Computed values

(0001) surface of β-Si3N4 bearing 6.0 NH2 and 6.0 NH per square nanometer, band of the bend of NH bonded to two Si (mixed with the antisymmetric Si-N stretch of NH bonded to two Si; the 2nd highest in wavenumber of 3 such; one mode per cell) at the reacting site after the step N-HfCl3* + NH3 → N-HfCl2(NH2)* + HCl (earlier: HfCl4 binds at N-H and loses Cl as HCl), in-plane cell area of 1.5 nm²
functional: PBEsol
remark: not checked against measurements; the product may have lower forms
infrared intensity (per cell, field normal to the surface): 2.2 km/mol

clean Ru(0001), band of the antisymmetric deformation of CH3 bonded to N (mixed with the umbrella of CH3 bonded to N; the higher in wavenumber of 2 such; 2 modes per cell) at the reacting site before the step NMe2* + H* → HNMe2 (earlier: HNMe2 dissociates at a bond to H), in-plane cell area of 1.0 nm²
functional: PBEsol
remark: not checked against measurements
infrared intensity (per cell, field normal to the surface): 2.4 km/mol

clean Mo(110), band of the antisymmetric N-C stretch of CH3 bonded to N (mixed with the rock of CH3 bonded to N; one mode per cell) at the reacting site before the step NMe2* → NMe* + CH3* (earlier: NMe2 is adsorbed alone), in-plane cell area of 1.1 nm²
functional: PBEsol
remark: not checked against measurements
infrared intensity (per cell, field normal to the surface): 0.0 km/mol

clean Si0.75Ge0.25(001) with the 2×1 reconstruction, band of the antisymmetric deformation of GeH3 bonded to Si (2 modes per cell) at the reacting site after the step GeH4(g) → GeH3* + H* (at the two atoms of one dimer (bare Si and bare Si)), in-plane cell area of 2.4 nm²
functional: rev-vdW-DF2
remark: not checked against measurements; the product may have lower forms
infrared intensity (per cell, field normal to the surface): 2.6 km/mol

SiO2(101) (α-cristobalite, 4.9 single silanols/nm²), band of the C-H stretch of CH bonded to two C and Hf (5 modes per cell) at the reacting site before the step O-Hf(C5H5)(OH)2* + H2O → O-Hf(OH)3* + CpH (earlier: HfCp(NMe2)3 binds at O-H and loses NMe2 as HNMe2, then H2O replaces the grafted group's NMe2 with OH, releasing HNMe2 (twice)), in-plane cell area of 1.6 nm²
functional: PBEsol
remark: not checked against measurements
infrared intensity (per cell, field normal to the surface): 0.7 km/mol

a-HfO2 terminated by OH at an areal density of 6.7 nm⁻², band of the O-H stretch of OH bonded to two Hf (the higher in wavenumber of 2 such; one mode per cell) at the reacting site before the step O-H* + O-HfCl3* → (O)2HfCl2* + HCl (earlier: HfCl4 binds at O-H and loses Cl as HCl), in-plane cell area of 1.2 nm²
functional: r2SCAN+rVV10
remark: not checked against measurements; one small patch, and a learned potential made the glass
infrared intensity (per cell, field normal to the surface): 22 km/mol

otherwise hydrogen-terminated Si(110) surface, band of the wag of SiH2 bonded to C and Ge (mixed with the rock of CH3 bonded to Si; Si-C stretch of CH3 bonded to Si; one mode per cell) at the reacting site after the step SiH3CH3(g) → SiH2CH3* + H* (at two bonded surface atoms (bare Ge and bare Ge)), in-plane cell area of 1.3 nm²
functional: rev-vdW-DF2
remark: not checked against measurements; the product may have lower forms
infrared intensity (per cell, field normal to the surface): 6.0 km/mol

hydroxylated α-Al2O3(0001), with 15.3 bridging OH per nm², band of the O-H stretch of hydrogen-bonded OH bonded to two Al and Hf (one mode per cell) at the reacting site after the step O-H* + O-Hf(OH)3* → (O)2Hf(OH)2* + H2O (earlier: HfCl4 binds at O-H and loses Cl as HCl, then H2O replaces the grafted group's Cl with OH, releasing HCl (three times)), 1.4 nm² cell
functional: PBEsol
remark: not checked against measurements; the product may have lower forms; rough, from few k-points
infrared intensity (per cell, summed over both in-plane directions): 980 km/mol

bare Rh(111), band of the symmetric N-H stretch of NH2 bonded to N and Rh (one mode per cell) at the reacting site after the step N2H4 → NHNH2* + H* (N2H4 dissociates at a bond to H), 1.0 nm² cell
functional: r2SCAN+rVV10
remark: not checked against measurements; the product may have lower forms
infrared intensity (per cell, field normal to the surface): 0.0 km/mol

Ge(100)-(2×1):H,OH (one of each per dimer, OH at the same end of every dimer in a row), band of the antisymmetric Hf-Cl stretch of Cl bonded to Hf (one mode per cell) at the reacting site after the step O-H* + HfCl4 → O-HfCl3* + HCl, in-plane cell area of 1.3 nm²
functional: PBEsol
remark: not checked against measurements; the product may have lower forms; rough, from few k-points
infrared intensity (per cell, summed over both in-plane directions): 110 km/mol

(NH2 + H)/GaN(10-10) at full coverage (one NH2 atop each surface Ga, one H atop each surface N), band of the wag of NH2 bonded to Ga (mixed with the rock of NH2 bonded to Ga; the higher in wavenumber of 2 such; one mode per cell) at the reacting site after the step N-H* + HfCl4 → N-HfCl3* + HCl, in-plane cell area of 1.0 nm²
functional: PBEsol
remark: not checked against measurements; the product may have lower forms; rough, from few k-points
infrared intensity (per cell, summed over both in-plane directions): 75 km/mol

clean Ir(111), band of the in-plane vibration of H bonded to three Ir (the lower in wavenumber of 2 such; one mode per cell) at the reacting site before the step OMe* + H* → MeOH (earlier: MeOH dissociates at a bond to H), in-plane cell area of 1.0 nm²
functional: rev-vdW-DF2
remark: not checked against measurements
infrared intensity (per cell, field normal to the surface): 0.0 km/mol